1. α-quartz GeO2 (space group P3121), N on O's site, net spin 2 μB at charge +1 and 1 μB at charge 0: HISS (remark: the same atoms are lower as another defect; this method missed its lab check) (+/0) level relative to the valence band maximum 2.13 eV, (+/0) level's depth below the conduction band minimum 4.78 eV
2. O3* → O2* + O* on Rh(211) precovered with 7.5 O/nm², in-plane cell area 1.07 nm²: rev-vdW-DF2 (remark: this method missed its lab check on clean surfaces' barriers; the layer rearranges into a higher form than its reference, and a lower one may exist; any barrier to entering the layer is left out; no saddle, as the path falls straight to the products; the top lies below the separated reactants or products) peak energy of the proposed reaction pathway with respect to the gaseous reactant -2.04 eV
3. amorphous Al2O3 surface at a coverage of 7.2 F atoms per nm², surface Al atom (bonded to F and 4 O, and to Cl of the adsorbate; 1.9 Å below the adsorbate-free surface's top heavy atom) beside intact adsorbed Cl2, θ = 0.90 nm⁻²: PBEsol ΔSCF on r²SCAN+rVV10 geometries (remark: its lab check passed, but had no case like this; one small patch, and a learned potential made the glass; the surface is metastable, as it has a lower form) ΔBE(Al 2p3/2) vs. the substrate peak 0.67 eV
4. aqueous conversion of [Ru(C3H2O4)(OH)(H2O)4]⁻ (octahedral, singlet, ligand bound by 1 carboxyl O) to [Ru(C3H2O4)(OH)(H2O)3]⁻ (octahedral, singlet, ligand bound by 2 carboxyl O), balanced by liquid water; ligand, in any protonation state: malonate: PBE0-D3(BJ)/SMD//B3LYP-D4 with no outer waters (remark: not checked against measurements) standard ΔG at 25 °C -17.2 kJ mol⁻¹
5. gallium nitride (GaN) (space group P63mc, no. 186), interstitial Ni at the threading edge (a-type) dislocation, Burgers vector 1/3⟨11-20⟩, line along [0001], glide plane (1-100), core structure: 8 ring, one defect per 10.4 Å of line: HSE06 on r²SCAN geometries (remark: not checked against measurements) stable q (core site, EF − EV = Eg/2) 1 e, lowest-formation-energy charge state in the bulk crystal, EF at midgap 1 e, charge transition level ε(+1/0) at the dislocation core, relative to the bulk VBM 2.02 eV, charge transition level ε(0/-1) at the dislocation core, relative to the bulk VBM 2.28 eV, charge transition level ε(-1/-3) at the dislocation core, relative to the bulk VBM 2.69 eV, +2/+1 charge-state transition energy in the bulk crystal, away from the dislocation, referenced to the bulk valence band edge 1.30 eV
6. non-crystalline In-Zn oxide of metal composition In:Zn = 2:1, Zn atom (bonded to 4 O; to 5 O without the defect; 2.84 Å from the defect) at interstitial H (charge -1; as H on metal; nearest metals Zn at 1.7 Å, In at 1.9 Å, Zn at 2.8 Å, Zn at 3.0 Å and Zn at 3.4 Å): LAK on r²SCAN geometries (remark: such values missed their lab check; a learned potential made the glass; usually not the lowest form at this charge; includes a lasting rearrangement of the glass; the sign means little, as η is near 1) electric quadrupole interaction constant C_Q(⁶⁷Zn) 25.0 MHz
7. gas-phase reaction Cu(Me-amd) → Cu + Me-amd, Me-amd: N,N'-dimethylacetamidinato: a collision-limit estimate on CCSD(T)//PBE0-D3(BJ) (remark: not checked against measurements; the program warned about an electronic state) upper-bound log10 k(p→∞) at 200 °C, with k in s⁻¹ -14.3, upper-bound log10 k(p→∞) at 300 °C, with k in s⁻¹ -8.9, upper-bound log10 k(p→∞) at 400 °C, with k in s⁻¹ -5.1
8. Ir (space group Fm-3m, no. 225), O-S pair (O off-centre on a vacant Ir site and S off-centre on a vacant Ir site), periodic simulation cell of 108 sites: PBEsol on rescaled r²SCAN geometries (remark: the same calculation in r2SCAN missed its lab check on indium's pairs in Cu and Ag; may include binding to the vacancies beside the guests; the two sharing one site, which wasn't tried, may be lower) binding energy Eb in the most energetically favorable arrangement identified (positive values indicate attraction) 0.935 eV